DFT results

| formula | symmetry | system | theory | remark | result |
|---|---|---|---|---|---|
| Fe2 Hf1 O9 Sr3 | #164 | substitutional Ru impurity at the Fe site (Ru(Fe)), site fraction 1/6 | hybrid DFT (HSE06) | - | calculated widest gap near the Fermi level 1.127 eV; net spin moment of the cell 24 μB |
| K1 Rb1 Se5 | #8 | - | hybrid DFT (HSE06) | - | calculated widest gap near the Fermi level 1.544 eV; calculated gap between filled and empty levels 1.544 eV |
| Mg2ZnWO6 | R3 | - | DD-r²SCANH | - | calculated widest gap near the Fermi level 5.521 eV; calculated gap between filled and empty levels 5.521 eV |
| zinc metasilicate | #72 | - | hybrid DFT (HSE06) | - | calculated widest gap near the Fermi level 5.383 eV; calculated gap between filled and empty levels 5.383 eV |
| Hf1 O8 Sn3 | #3 | neutral O-site vacancy (V(O)) (site 1 of 4), simulation box of 24 atoms | HISS | - | calculated widest gap near the Fermi level 3.326 eV; calculated gap between filled and empty levels 3.326 eV |
| zirconium molybdate | #164 | substitutional Pd impurity at the Mo site (Pd(Mo)), Pd doping level: 25% | HSE03 | - | calculated widest gap near the Fermi level 1.855 eV; calculated gap between filled and empty levels 1.855 eV |
| Si2CN4 | Aea2 | Ir substituting for Si, 1 in 8 | DFT (LDA) | doubtful | calculated widest gap near the Fermi level 0.873 eV |
| Au2 F8 Mg1 | #12 | - | DD-r²SCANH | - | calculated widest gap near the Fermi level 6.545 eV; calculated gap between filled and empty levels 6.545 eV |